ordered Hf0.5Ti0.5Te2 [P2/m], at 1.5 GPa; rVV10; volume per atom 28.4 A^3/atom
ordered InGaS2.5Se0.5 [C2]; SevenNet-l3i5 (machine-learned potential); volume per atom 21.6 A^3/atom
Al2RuPd [Fm-3m]; PBEsol (remark: doubtful); average Fermi velocity 5.159 10⁵ m/s
ordered Y2S2Te0.5Se0.5 [C2/m]; HSE06; calculated band gap 2.63 eV
VWCr2 [Fm-3m]; LDA; E_form -0.07 eV per atom
Sc6InBi2S3 [C2/m]; MACE-MPA-0 (machine-learned potential); incompressibility 74 GPa
strontium lutetium oxide [Fd-3m]; r²SCAN; lattice constant a 9.608 Å; volumetric mass density 7.512 g/cm³; average nearest-neighbor distance ⟨dNN⟩ 2.263 Å
ordered In0.6Ga0.4As0.2Sb0.8 [R3m]; r²SCAN; volume per atom 31.3 A^3/atom